First-principles data

G0W0 from r2SCAN (with r2SCAN's spin-orbit coupling added) run on rhombohedral Mg3In2Se6 [R-3m] finished: computed spin-orbit-corrected G0W0 minimum direct gap = 1.97 eV, computed difference between the direct and fundamental band gaps (G0W0+SOC) = 0.00 eV
G0W0 from r2SCAN (with r2SCAN's spin-orbit coupling added) run on Sb4Te3S3 [Pmc21] finished: computed spin-orbit-corrected G0W0 minimum direct gap = 0.60 eV, computed difference between the direct and fundamental band gaps (G0W0+SOC) = 0.11 eV
G0W0 from r2SCAN (with r2SCAN's spin-orbit coupling added) run on γ-TeO2 finished: computed spin-orbit-corrected G0W0 minimum direct gap = 4.87 eV, computed difference between the direct and fundamental band gaps (G0W0+SOC) = 0.19 eV
G0W0 from r2SCAN run on rhombohedral LiBe4P3 [R-3m] finished: computed spin-orbit-corrected G0W0 minimum direct gap = 3.00 eV, computed difference between the direct and fundamental band gaps (G0W0+SOC) = 1.25 eV
G0W0 from r2SCAN (with r2SCAN's spin-orbit coupling added) run on Zn4TeSe3 [I-42m] finished: computed spin-orbit-corrected G0W0 minimum direct gap = 2.37 eV, computed difference between the direct and fundamental band gaps (G0W0+SOC) = 0.00 eV
G0W0 from r2SCAN (with r2SCAN's spin-orbit coupling added) run on tetragonal Cd2SiTe4 [I-4] finished: computed spin-orbit-corrected G0W0 minimum direct gap = 1.85 eV, computed difference between the direct and fundamental band gaps (G0W0+SOC) = 0.00 eV
G0W0 from r2SCAN (with r2SCAN's spin-orbit coupling added) run on orthorhombic Tl2CdBr2Cl2 [Ama2] finished: computed spin-orbit-corrected G0W0 minimum direct gap = 4.52 eV, computed difference between the direct and fundamental band gaps (G0W0+SOC) = 0.04 eV
G0W0 from r2SCAN (with r2SCAN's spin-orbit coupling added) run on monoclinic RbNbSBr4 [C2] finished: computed spin-orbit-corrected G0W0 minimum direct gap = 3.38 eV, computed difference between the direct and fundamental band gaps (G0W0+SOC) = 0.17 eV
G0W0 from r2SCAN (with r2SCAN's spin-orbit coupling added) run on rock-salt SrTe [Fm-3m] finished: computed spin-orbit-corrected G0W0 minimum direct gap = 3.91 eV, computed difference between the direct and fundamental band gaps (G0W0+SOC) = 0.83 eV
G0W0 from r2SCAN (with r2SCAN's spin-orbit coupling added) run on trigonal InSiSe3 [P-31m] finished: computed spin-orbit-corrected G0W0 minimum direct gap = 2.05 eV, computed difference between the direct and fundamental band gaps (G0W0+SOC) = 0.37 eV
G0W0 from r2SCAN (with r2SCAN's spin-orbit coupling added) run on trigonal NaLiZnTe2 [P3m1] finished: computed spin-orbit-corrected G0W0 minimum direct gap = 2.18 eV, computed difference between the direct and fundamental band gaps (G0W0+SOC) = 0.00 eV